Computed values

Ga8As7S in P-4m2, far pair
functional: DFT-PBEsol
remark: doubtful
pair interaction energy E_int (negative values indicate attraction): 0.071 eV

Ga9In2GeAs12 in No. 8, close pair
functional: MACE-MPA-0 (machine-learned potential)
pair interaction energy E_int (negative values indicate attraction): 0.033 eV